Simulation summary

We ran BLYP on tin on a lattice site (Sn_Ge) in simple cubic germanium (site fraction 1/32) and found that its density of states within about 0.4 eV of the Fermi energy is 0.458 states/eV per atom.
When Zr3TiPt4Si4 in Pm is calculated with DFT (PBEsol) (remark: doubtful: the average over energy may be far from the value at the Fermi level itself, and can even change the other way), the density of states within about 0.4 eV of the Fermi energy is 0.335 states/eV per atom.
When a zirconium-on-hafnium substitution (Zr_Hf) in HfNb2CN2 in P-3m1 (site fraction 1/4) is calculated with optB86b-vdW, the density of states within about 0.4 eV of the Fermi energy is 0.363 states/eV per atom.
We ran PBE+D3(BJ) on Au5CuSn6 in P-3m1 and found that its density of states within about 0.4 eV of the Fermi energy is 0.329 states/eV per atom.